DFT results

Compound	Symmetry	System	Method	Remark	Result	measured
VCu2	Cmcm	-	DFT (PBEsol)	-	density of states within about 0.4 eV of the Fermi level 0.923 states/eV per atom; highest zone-centre vibration of the computed cell 289.6 cm⁻¹	-
C	Fd-3m, #227	+3.38% shear strain between [001] and [110]	AIREBO (force field)	without LO-TO splitting	highest zone-center phonon frequency 1671 cm⁻¹	unstrained C (diamond, Fd-3m): highest zone-centre phonon 1332 cm⁻¹ (single crystal, T2g, Raman)